a vacuum-separated Hf₀.₅Zr₀.₅O₂ (1̄11) slab containing 6 cation layers and constructed from the monoclinic structure (space group P21/c) (Hf and Zr in alternate planes, 2×1 cell, bare, doped with 2 La for Hf and 1 O vacancy per 88 Å² cell, dopants in the middle layers) was studied in one-shot HSE06 on r²SCAN+rVV10 orbitals and geometries (remark: not checked against measurements; the k-mesh can miss a band edge), where its ionisation energy (face with the higher vacuum level) equals 7.64 eV, its ionisation energy (face with the lower vacuum level) equals 7.31 eV, its electron affinity (face with the higher vacuum level) equals 2.63 eV, its electron affinity (face with the lower vacuum level) equals 2.30 eV and its theoretical band gap (counting any surface states) equals 5.01 eV.

Within one-shot HSE06 on r²SCAN+rVV10 orbitals and geometries, a free-standing (010) slab of nonpolar orthorhombic (Pbcn) ZrO₂ with 6 cation layers (Miller indices referred to a 5.0 × 5.6 × 5.2 Å cell, clean surface) (remark: not checked against measurements; the Pbcn crystal isn't quite a minimum; it may have no barrier to the lower form; only metastable; the k-mesh can miss a band edge) is found to have an ionisation energy (mean of both faces) of 5.32 eV, an electron affinity (mean of both faces) of 1.21 eV and a theoretical band gap (counting any surface states) of 4.10 eV.

Within r²SCAN+rVV10, a ZnO (110) slab, free-standing, with 10 cation monolayers, taken from bulk zinc blende (F-43m) ZnO (6 H₂O adsorbed per side per 58 Å², (2×2) surface unit cell, indices of the 4.5 × 4.5 × 4.5 Å bulk cell) (remark: the same calculation in HSE06 missed its lab check; sensitive to the arrangement of H; the k-mesh can miss a band edge) is found to have an ionisation energy (from the bulk band edge, mean of both faces) of 5.20 eV.

a substrate-free ultrathin film of anatase-type TiO₂ (parent space group I41/amd, (101) orientation, 6 cation layers) (bare 2×1 supercell of 39 Å² with 1 Zr substituting for Ti, dopants at mid-film) was studied in r²SCAN+rVV10 (remark: not checked against measurements; the k-mesh can miss a band edge), where its ionisation energy (face with the higher vacuum level) equals 7.72 eV, its ionisation energy (face with the lower vacuum level) equals 7.66 eV, its electron affinity (face with the higher vacuum level) equals 5.08 eV, its electron affinity (face with the lower vacuum level) equals 5.01 eV and its theoretical band gap (counting any surface states) equals 2.65 eV.

Within one-shot HSE06 on r²SCAN+rVV10 orbitals and geometries, a free-standing (001) film of 8 cation layers cut from tetragonal (P42/nmc) Hf0.5Zr0.5O2 (indexed on a 3.6 × 3.6 × 5.2 Å cell, Hf and Zr in alternate planes, with 2 × (O replaced by 2 F) on each face per 26 Å² cell) (remark: not checked against measurements; it may have no barrier to the lower form; only metastable; the k-mesh can miss a band edge) is found to have an ionisation energy (face with the higher vacuum level) of 9.22 eV, an ionisation energy (face with the lower vacuum level) of 9.18 eV, an electron affinity (face with the higher vacuum level) of 3.45 eV and an electron affinity (face with the lower vacuum level) of 3.41 eV.

a freestanding (101)-oriented tetragonal Hf₀.₅Zr₀.₅O₂ (P42/nmc) thin film with a thickness of 6 cation layers (indexed on a 3.6 × 3.6 × 5.2 Å cell, Hf and Zr in alternate planes, with 2 H2O taken up on each face, doped with 1 Ti for Hf per 45 Å² cell, dopants in the second cation layer at the face with the higher vacuum level before doping) was studied in r²SCAN+rVV10 (remark: not checked against measurements; sensitive to the arrangement of H; the k-mesh can miss a band edge), where its ionisation energy (face with the higher vacuum level before doping) equals 7.03 eV, its ionisation energy (face with the lower vacuum level before doping) equals 6.75 eV, its electron affinity (face with the higher vacuum level before doping) equals 3.31 eV, its electron affinity (face with the lower vacuum level before doping) equals 3.03 eV and its theoretical band gap (counting any surface states) equals 3.72 eV.

a free-standing (011) film of 8 cation layers cut from polar orthorhombic (Pca21) HfO2 (polar axis c, bare) was studied in one-shot HSE06 on r²SCAN+rVV10 orbitals and geometries (remark: not checked against measurements; it may have no barrier to the lower form; only metastable; the k-mesh can miss a band edge), where its ionisation energy (polarization's positive face) equals 5.17 eV, its ionisation energy (polarization's negative face) equals 7.23 eV, its electron affinity (polarization's positive face) equals 1.49 eV, its electron affinity (polarization's negative face) equals 3.55 eV and its theoretical band gap (counting any surface states) equals 3.68 eV.

Within one-shot HSE06 on r²SCAN+rVV10 orbitals and geometries, a free-standing (001) slab of polar orthorhombic (Pca21) Hf₀.₅Zr₀.₅O₂ with 6 cation layers (c-axis polar, Hf and Zr planes alternating, (1×2) cell, 2 OH⁻ adsorbed at the positive polar face and 2 H⁺ at the negative polar face, 2 Lu substituted for Hf and 1 O vacancy in each 53 Å² cell, dopants in the first cation layer of the negative polar face) (remark: not checked against measurements; sensitive to the arrangement of H; the k-mesh can miss a band edge; 4f levels left out) is found to have an ionisation energy (polarization's positive face) of 7.44 eV, an ionisation energy (polarization's negative face) of 6.42 eV, an electron affinity (polarization's positive face) of 2.45 eV, an electron affinity (polarization's negative face) of 1.43 eV and a theoretical band gap (counting any surface states) of 4.99 eV.

a (0001)-cut slab of B4 (wurtzite, P63mc) AlN with 7 cationic layers and vacuum on both sides (2×2 supercell, 3 × (OH⁻ on the +P face, H⁺ on the −P face), 1 Lu_Al per 33 Å² cell in the middle layers) was studied in r²SCAN+rVV10 (remark: not checked against measurements; sensitive to the arrangement of H; the k-mesh can miss a band edge; 4f levels left out), where its ionisation energy (polarization's positive face) equals 5.38 eV, its ionisation energy (polarization's negative face) equals 3.65 eV, its electron affinity (polarization's positive face) equals 2.52 eV, its electron affinity (polarization's negative face) equals 0.78 eV and its theoretical band gap (counting any surface states) equals 2.87 eV.

a vacuum-separated Hf₀.₅Zr₀.₅O₂ (1̄11) slab containing 6 cation layers and constructed from the monoclinic structure (space group P21/c) (alternating Hf and Zr layers, bare, 1 Zn and 1 V_O per 44 Å² cell with Zn substituted for Hf, dopants in the outermost cation layer) was studied in one-shot HSE06 on r²SCAN+rVV10 orbitals and geometries (remark: not checked against measurements; the k-mesh can miss a band edge), where its ionisation energy (face near the dopants) equals 7.67 eV, its ionisation energy (far face) equals 7.58 eV, its electron affinity (face near the dopants) equals 2.52 eV, its electron affinity (far face) equals 2.43 eV and its theoretical band gap (counting any surface states) equals 5.15 eV.

Within r²SCAN+rVV10, a (101̄0)-cut slab of B4 (wurtzite, P63mc) ZnO with 6 cationic layers and vacuum on both sides (p(2×1), clean surfaces, 1 substitutional Ga at Zn sites with 1 N at O sites per 34 Å² cell, dopants in the surface cation layer) (remark: not checked against measurements; the k-mesh can miss a band edge) is found to have an ionisation energy (face near the dopants) of 5.59 eV, an ionisation energy (far face) of 5.93 eV, an electron affinity (face near the dopants) of 4.45 eV, an electron affinity (far face) of 4.79 eV and a theoretical band gap (counting any surface states) of 1.13 eV.

Within one-shot HSE06 on r²SCAN+rVV10 orbitals and geometries, a freestanding (101)-oriented tetragonal ZrO₂ (P42/nmc) thin film with a thickness of 6 cation layers (hkl for a 3.6 × 3.6 × 5.2 Å cell, bare, 1 × (Zr → Ca) and 1 V_O per 45 Å² cell, dopants mid-slab) (remark: not checked against measurements; the doped film is only metastable; the k-mesh can miss a band edge) is found to have an ionisation energy (face with the higher vacuum level) of 7.89 eV, an ionisation energy (face with the lower vacuum level) of 7.61 eV, an electron affinity (face with the higher vacuum level) of 2.43 eV, an electron affinity (face with the lower vacuum level) of 2.14 eV and a theoretical band gap (counting any surface states) of 5.46 eV.

Within one-shot HSE06 on r²SCAN+rVV10 orbitals and geometries, a freestanding (101)-oriented tetragonal ZrO₂ (P42/nmc) thin film with a thickness of 6 cation layers (indexed on a 3.6 × 3.6 × 5.2 Å cell, bare, doped with 1 La for Zr and 1 F for O per 45 Å² cell, dopants in the middle layers) (remark: not checked against measurements; the k-mesh can miss a band edge) is found to have an ionisation energy (face with the higher vacuum level) of 7.91 eV, an ionisation energy (face with the lower vacuum level) of 7.69 eV, an electron affinity (face with the higher vacuum level) of 2.54 eV, an electron affinity (face with the lower vacuum level) of 2.32 eV and a theoretical band gap (counting any surface states) of 5.36 eV.

Within one-shot HSE06 on r²SCAN+rVV10 orbitals and geometries, a free-standing (100) slab of polar orthorhombic (Pca21) Hf₀.₅Zr₀.₅O₂ with 6 cation layers (P ∥ c, alternating Hf/Zr planes, 1×2 supercell, unpassivated, 2 Ga_Hf + 1 V_O per 51 Å² cell, dopants in the subsurface cation layer of the face with the lower pre-doping vacuum level) (remark: not checked against measurements; the doped film is only metastable; the k-mesh can miss a band edge) is found to have an ionisation energy (face with the higher vacuum level before doping) of 8.37 eV, an ionisation energy (face with the lower vacuum level before doping) of 8.22 eV, an electron affinity (face with the higher vacuum level before doping) of 3.25 eV, an electron affinity (face with the lower vacuum level before doping) of 3.10 eV and a theoretical band gap (counting any surface states) of 5.12 eV.

a free-standing (001) slab of polar orthorhombic (Pca21) ZrO₂ with 6 cation layers (P ∥ c, 1×2 lateral cell, 2 OH⁻ on the positive end and 2 H⁺ on the negative end, 1 Zr replaced by Al and 1 O replaced by F per 53 Å² cell, dopants in the central layers) was studied in one-shot HSE06 on r²SCAN+rVV10 orbitals and geometries (remark: not checked against measurements; sensitive to the arrangement of H; the k-mesh can miss a band edge), where its ionisation energy (polarization's positive face) equals 7.48 eV, its ionisation energy (polarization's negative face) equals 8.04 eV, its electron affinity (polarization's positive face) equals 2.24 eV, its electron affinity (polarization's negative face) equals 2.80 eV and its theoretical band gap (counting any surface states) equals 5.24 eV.

Within r²SCAN+rVV10, a freestanding (101)-oriented tetragonal Hf₀.₅Zr₀.₅O₂ (P42/nmc) thin film with a thickness of 6 cation layers (indices on the 3.6×3.6×5.2 Å cell, Hf/Zr in alternate planes, no passivation, 1 Ba_Hf and 1 V_O per 45 Å² supercell, dopants directly beneath the surface cation layer) (remark: not checked against measurements; the doped film is only metastable; the k-mesh can miss a band edge) is found to have an ionisation energy (face near the dopants) of 6.49 eV, an ionisation energy (far face) of 7.16 eV, an electron affinity (face near the dopants) of 2.13 eV, an electron affinity (far face) of 2.80 eV and a theoretical band gap (counting any surface states) of 4.36 eV.